With DFT-r2SCAN, we obtain for Nb on Mg's site in MgAl2O4 spinel (Fd-3m) (remark: the spin is unsure) an on-site magnetic moment of Nb in the +1 charge state, integrated over the PAW sphere of 1.55 μ_B, an on-site magnetic moment of Nb in the 0 charge state, integrated over the PAW sphere of 1.95 μ_B and an on-site magnetic moment of Nb in the -2 charge state, integrated over the PAW sphere of 1.77 μ_B.